First-principles data

Ruddlesden–Popper LiLaTiO4 / HSE / computed energy gap 4.03 eV
Ba4Cd4Ge19 (barium cadmium germanide) [I-43m, #217] / HSE / computed energy gap 0.43 eV
LiInF4 [Pbcn] / HSE / computed energy gap 6.69 eV
intermetallic Rh3Pt2Ga2 [Ibam, #72] / r²SCAN / computed energy gap 0.00 eV
BaAgP (barium silver phosphide) [P63/mmc, #194] / DD-RSH-CAM with spin-orbit coupling / computed energy gap 0.77 eV
InGaO3 II / HSE / computed energy gap 3.31 eV; vs lab value: InGaO3 (β-Ga2O3 type, C2/m): band gap = 3.3 eV (approximate)
ordered ZnGa2Se2.5S1.5 [P21, #4] / G0W0 with spin-orbit coupling / computed energy gap 2.70 eV
CsNb3SnSb4 (cesium niobium tin antimonide) [P6/mmm, #191] / r²SCAN+rVV10 / computed energy gap 0.00 eV
Mn2Ti3O8 (manganese titanium oxide) [P4332, #212] / HSE / computed energy gap 3.91 eV
ZnAl3SnN5 (zinc aluminum tin nitride) [I-4, #82] / r²SCAN / computed energy gap 1.53 eV
Nd7O8Te2 [I4mm, #107] / HSE (remark: 4f levels left out) / computed energy gap 0.00 eV
Cs2BeSiTe4 [C2, #5] / HSE / computed energy gap 2.24 eV